DFT results

α-quartz SiO2 [P3_221], Cu-B pair (Cu_i–B_Si), charge +1, C1 symmetry, local vibrational mode: the 2nd highest of 3, mostly of atoms other than the defect's B, in a phonon gap / r²SCAN / modal KE fraction (O neighbour, 1.54 Å from defect B) 0.23 / modal KE fraction (O neighbour, 1.59 Å from defect B) 0.12 / modal KE fraction (O neighbour, 1.39 Å from defect B) 0.12 / squared amplitude of the normalised mass-weighted eigenvector on a nearby Si atom (highest value among 3 such atoms) 0.09 / mode kinetic energy fraction on the 2nd-largest contributor of 3 nearby Si atoms 0.07 / normalised kinetic energy distribution (KED) weight of the Si atom contributing 3rd most to the mode out of 3 nearby 0.06
wurtzite GaN, H-Sn pair (H_i–Sn_Ga), charge 0, Cs symmetry, local vibrational mode: the 2nd highest of 3 / r²SCAN / kinetic energy distribution (KED) fraction for the H atom in the defect 0.94 / angle of the mode eigenvector to the crystallographic c axis at the defect's hydrogen atom 89 degrees
wurtzite BeO [P63mc], B on Be's site next to a vacancy of Be, charge +1, C1 symmetry, local vibrational mode: the only one, mainly a stretch of O-B / r²SCAN (remark: may lie within the host's longitudinal optical band) / kinetic energy distribution (KED) fraction for the B atom in the defect 0.53 / modal KE fraction (O neighbour, 1.43 Å from defect B) 0.17 / angle of the mode eigenvector to the crystallographic c axis at the defect's boron atom 67 degrees
β-Si3N4, H-Al pair (H_i–Al_Si), charge 0, C1 symmetry, local vibrational mode: the 4th highest of 5, mostly of atoms other than the defect's H, in a phonon gap / r²SCAN / modal KE fraction (N neighbour, 1.06 Å from defect H) 0.63 / modal KE fraction (nearby Si, higher value of 2) 0.09 / fraction of the mode's kinetic energy on a nearby Si atom (smaller contribution of 2 such atoms) 0.09 / kinetic energy distribution (KED) fraction for the H atom in the defect 0.03
diamond cubic Si [Fd-3m], Cl-As pair (Cl_i–As_Si), charge 0, Cs symmetry, local vibrational mode: the only one, mainly a stretch of Si-Cl / r²SCAN / fraction of the mode's kinetic energy on a Si atom 2.06 Å from the defect's Cl atom 0.43 / kinetic energy distribution (KED) fraction for the Cl atom in the defect 0.39 / fractional contribution to the mode kinetic energy from a Si atom in the neighbourhood of the defect 0.07 / angular deviation from ⟨111⟩ of the motion of the chlorine atom in the defect 8 degrees
bixbyite In2O3, P replacing In, charge +2, C2 symmetry, local vibrational mode: the 3rd highest of 4 / r²SCAN / kinetic energy distribution (KED) fraction for the P atom in the defect 0.39 / kinetic energy distribution (KED) fraction for the more strongly contributing of 2 O atoms located 1.59 Å from the defect P 0.29 / kinetic energy distribution (KED) fraction for the more weakly contributing of 2 O atoms located 1.59 Å from the defect P 0.28 / angular deviation from ⟨110⟩ of the motion of the phosphorus atom in the defect 7 degrees
4H-SiC, interstitial H atom, 4H polytype, charge -1, C3v symmetry, local vibrational mode: the highest of 2 / r²SCAN / kinetic energy distribution (KED) fraction for the H atom in the defect 0.94 / angle of the mode eigenvector to the crystallographic c axis at the defect's hydrogen atom 0 degrees
Cu2O [Pn-3m], Na on Cu's site next to interstitial H, charge 0, C1 but nearly Cs symmetry, local vibrational mode: the highest of 3 / r²SCAN / kinetic energy distribution (KED) fraction for the H atom in the defect 0.98 / angular deviation from ⟨100⟩ of the motion of the hydrogen atom in the defect 16 degrees
monoclinic HfO2 [P21/c], Si on Hf's site next to interstitial H, charge +1, C1 symmetry, local vibrational mode: the 5th highest of 6, mainly a stretch of O-Si / r²SCAN (remark: may lie within the host's longitudinal optical band) / modal KE fraction (O neighbour, 1.66 Å from defect Si) 0.41 / kinetic energy distribution (KED) fraction for the Si atom in the defect 0.38 / modal KE fraction (O neighbour, 1.69 Å from defect Si) 0.06 / modal KE fraction (O neighbour, 1.64 Å from defect Si) 0.02
InGaZnO4 [P2/m], Li on Zn's site next to Si on Ga's site, Ga and Zn ordered in rows, charge 0, C1 symmetry, local vibrational mode: the 2nd highest of 4 / r²SCAN / kinetic energy distribution (KED) fraction for the Si atom in the defect 0.39 / kinetic energy distribution (KED) fraction for the more strongly contributing of 2 O atoms located 1.64 Å from the defect Si 0.33 / kinetic energy distribution (KED) fraction for the more weakly contributing of 2 O atoms located 1.64 Å from the defect Si 0.14 / modal KE fraction (O neighbour, 1.67 Å from defect Si) 0.10
h-BN, H-vacancy pair (H_i–V_N), at the measured lattice, charge -1, C1 but nearly Cs symmetry, local vibrational mode: the only one, mainly a stretch of B-H / r²SCAN / kinetic energy distribution (KED) fraction for the H atom in the defect 0.92 / fraction of the mode's kinetic energy on a B atom 1.17 Å from the defect's H atom 0.08 / angle of the mode eigenvector to the crystallographic c axis at the defect's hydrogen atom 41 degrees
zinc-blende GaAs [F-43m], Si on As's site next to interstitial H, charge 0, nearly C3v symmetry, local vibrational mode: the 4th highest of 6 / r²SCAN / kinetic energy distribution (KED) fraction for the Si atom in the defect 0.62 / kinetic energy distribution (KED) fraction for the H atom in the defect 0.16 / fraction of the mode's kinetic energy on a Ga atom 1.70 Å from the defect's H atom 0.09 / fraction of the mode's kinetic energy on a Ga atom 2.37 Å from the defect's Si atom 0.05 / angular deviation from ⟨111⟩ of the motion of the silicon atom in the defect 6 degrees